Relaxed structures from a DFT study of the gas-phase protolysis TaBr2F3 + HF → TaBrF4 + HBr

They can include metastable forms and fragments. Learned potentials proposed many of the starting structures.

A free molecule (2 Br, 3 F and 1 Ta atoms, singlet), relaxed in ωB97X-D3(BJ):
6
pbc="F F F"
Ta -0.067 0.051 -0.031
Br 2.186 0.284 -0.875
Br -0.415 -1.642 1.658
F 0.249 1.351 1.284
F -1.454 1.114 -0.639
F -0.499 -1.159 -1.397

A free molecule (1 Br, 4 F and 1 Ta atoms, singlet), relaxed in ωB97X-D3(BJ):
6
pbc="F F F"
Ta 0.056 -0.033 -0.043
Br -1.672 1.009 1.28
F 0.523 0.809 -1.624
F 1.452 0.899 0.798
F -1.148 -1.083 -1.027
F 0.789 -1.6 0.616

The reactants' complex (2 Br, 4 F, 1 H and 1 Ta atoms, singlet), relaxed in ωB97X-D3(BJ):
8
pbc="F F F"
Ta 0.4 0.208 -0.34
Br 2.587 0.399 -1.291
Br 0.707 -1.634 1.347
F 0.561 1.406 1.086
F -0.59 1.494 -1.245
F -0.334 -1.085 -1.474
F -1.756 -0.044 0.652
H -1.575 -0.744 1.264
